Calculated properties

| crystal | system | theory | remark | energy to detach one atom as an isolated adatom [eV] |
|---|---|---|---|---|
| 3-atom Ru nucleus on low-cristobalite SiO2(101) covered with 4.9 Si-CH3 moieties per nm² | lowest form found, unreacted with the surface | DFT-PBEsol | the same calculation in r2SCAN+rVV10 missed its lab check; may include a change of the surface itself; rests on an intact structure that is metastable against reacting with the surface | 3.41 |
| Co 6-mer on Si(111) with a complete CH3 termination of one CH3 on every top Si atom | lowest form found, unreacted with the surface | rev-vdW-DF2 | the same calculation in r2SCAN+rVV10 missed its lab check; an atom lies within the surface; may include a change of the surface itself; includes the cost of raising sunken adatoms to the surface; a larger cell may hold a lower, longer shape; rests on an intact structure that is metastable against reacting with the surface | -2.02 |